Calculations on fluorite-type PtSn2 [Fm-3m] with BEEF-vdW yield a DOS within ~0.4 eV of E$_{F}$ of 0.391 states/eV per atom.
With HISS, we obtain for orthorhombic Sc$_{7}$Te [Cmcm] a DOS within ~0.4 eV of E$_{F}$ of 0.799 states/eV per atom.
With DFT-PBEsol, we obtain for a Ga substitutional on Al (site 3 of 3) in orthorhombic La$_{2}$Au$_{3}$Al$_{4}$Ge [C222] (1-in-12 replacement) a DOS within ~0.4 eV of E$_{F}$ of 0.408 states/eV per atom.
Calculations on NiPdIr4Si4 [No. 12] with DFT (LDA) yield a DOS within ~0.4 eV of E$_{F}$ of 0.440 states/eV per atom.